{"formula": "Tm2ReC2 (thulium rhenium carbide)", "sg": "No. 62", "xc": "r2SCAN", "DOS(E_F) [per eV per atom]": 0.35}
{"formula": "La2NpPuN6 (lanthanum neptunium plutonium nitride)", "sg": "No. 14", "xc": "r2SCAN", "electron effective mass m_e* at 12° from the (001) normal [m_e]": 3.2, "electron effective mass along a direction 12° from [100] [m_e]": 11, "effective electron mass in the b direction [m_e]": 16}
{"formula": "BaSrMgP2 (barium strontium magnesium phosphide)", "sg": "No. 36", "xc": "r2SCAN+rVV10 shifted to the HSE06 gap", "a-axis refractive index at 589 nm": 3.25, "RI at 589 nm (along b)": 3.12, "RI at 589 nm (along c)": 3.23}
{"formula": "Mg-Rh-In compound Mg2RhIn", "sg": "No. 123", "xc": "r2SCAN", "product of resistivity and electron mean free path along the least favourable axis [×10⁻¹⁶ Ω m²]": 13.5}
{"formula": "Fe-Al compound Fe5Al", "sg": "No. 12", "xc": "r2SCAN", "volume dependence of the magnetic moment, ∂ln m/∂ln V": 0.71, "bulk modulus [GPa]": 159}
{"formula": "Pt-Ga compound Pt7Ga", "sg": "No. 225", "xc": "r2SCAN", "Im ε_inter at ħω = 0.5 eV": 188, "Im ε_inter at ħω = 0.75 eV": 74, "Im ε_inter at ħω = 1 eV": 61, "Im ε_inter at ħω = 1.25 eV": 44, "Im ε_inter at ħω = 1.5 eV": 25, "Im ε_inter at ħω = 2 eV": 21}
{"formula": "Ca2NiIrSn4", "sg": "Amm2", "xc": "r2SCAN", "E_f [eV per atom]": -0.55}
{"formula": "Fe2Co2Ge (iron cobalt germanide)", "sg": "No. 166", "xc": "r2SCAN", "modulus of rigidity [GPa]": 88.8, "E-modulus [GPa]": 229, "Poisson coefficient": 0.29, "theoretical density [g/cm^3]": 8.63, "bulk modulus [GPa]": 184, "universal anisotropy factor A_U": 1.3}
{"formula": "Y6As3PS2", "sg": "No. 12", "xc": "r2SCAN", "centre of gravity of the occupied P 3p states with respect to the Fermi energy [eV]": -3.22, "S 3p electron count per atom (filled states)": 4.7, "centre of gravity of the occupied S 3p states with respect to the Fermi energy [eV]": -5.13}
{"formula": "La-Hf-Ni compound LaHfNi2", "sg": "No. 123", "xc": "r2SCAN", "DOS(E_F) [per eV per atom]": 0.83}
{"formula": "Nd2CuO4 (neodymium copper oxide)", "sg": "No. 64", "measured": "Nd2CuO4 (tetragonal, I4/mmm): density 7.3 g/cm³", "xc": "r2SCAN", "remark": "4f levels left out", "E above hull [meV/atom]": 48, "theoretical density [g/cm^3]": 7.54, "M_tot (excl. 4f) [μB per formula unit]": 0.00}
{"formula": "CsLiSnBr6", "sg": "P312", "xc": "r2SCAN+SOC", "E_g (r2SCAN+SOC) [eV]": 2.37}
{"formula": "Y2Ni3PtAs4 (yttrium nickel platinum arsenide)", "sg": "No. 115", "xc": "r2SCAN", "DOS(E_F) [per eV per atom]": 0.40}
{"formula": "C10H18Cu3N4O16P4", "sg": "No. 2", "xc": "r2SCAN+rVV10", "second-order elastic constant C24 [GPa]": -2.9, "second-order elastic constant C25 [GPa]": 7.8, "second-order elastic constant C26 [GPa]": 8.5, "second-order elastic constant C34 [GPa]": 0.6, "second-order elastic constant C35 [GPa]": 24.0, "second-order elastic constant C36 [GPa]": 4.8}
{"formula": "MgMnHfS4 (magnesium manganese hafnium sulfide)", "sg": "No. 74", "xc": "r2SCAN shifted to the HSE06 gap", "theoretical onset–gap separation (E_onset − E_gap) [eV]": 1.13, "optical absorption edge at 10 μm⁻¹ (direct transitions only) [eV]": 2.67, "α_dir(589 nm) [per μm]": 0.24, "maximum theoretical PV efficiency for a 0.5-micrometer-thick absorber (direct absorption only) [%]": 9.1}
{"formula": "FeInIrO6 (iron indium iridium oxide)", "sg": "No. 163", "xc": "HSE06", "theoretical min. direct gap [eV]": 1.22}